Simulation summary

[HSE06] cubic AuGeSb (P2_13), using the AuSnSb cell parameters: computed band gap = 0.00 eV
[PBEsol] orthorhombic Zn-Al compound ZnAl3 (Cmmm): volume = 15.7 Å³ per atom
[LDA] tetragonal BSi2P (I-42d): volume = 14.8 Å³ per atom
[r2SCAN] hexagonal Hf4SiC2S (P-6m2): resistivity from phonons at 300 K (in the basal plane) = 44.39 μΩ cm, resistivity from phonons at 300 K (along c) = 90.50 μΩ cm, electron-phonon coupling constant λ = 0.811, electrons' mean free path at 300 K = 3.988 nm
[PET-OMAD-S+D3(BJ) (machine-learned potential)] rhombohedral GeHfO3 (R3m): shear modulus (Hill average) = 47.26 GPa, Young's modulus (Hill average) = 126.0 GPa, highest zone-centre vibration of the computed cell = 825.0 cm⁻¹, Poisson's ratio (Hill average) = 0.334, longitudinal speed of sound in a polycrystal = 5.089 km/s, transverse speed of sound in a polycrystal = 2.543 km/s
[N12] cubic Eu2FeH6 (europium iron hydride) (Fm-3m), (001) in-plane biaxial strain of +0.5% (remark: without LO-TO splitting): highest zone-center phonon = 1570 cm⁻¹
[PBEsol+DMFT] Ta2MnVPt4 (Cmmm): largest lasting moment of a d shell in the paramagnet = 2.982 μB, largest instantaneous moment of a d shell = 3.278 μB
[r2SCAN+rVV10] orthorhombic YSc2GaN4 (yttrium scandium gallium nitride) (Pmm2), using the YIn2GaN4 cell parameters: computed band gap = 2.72 eV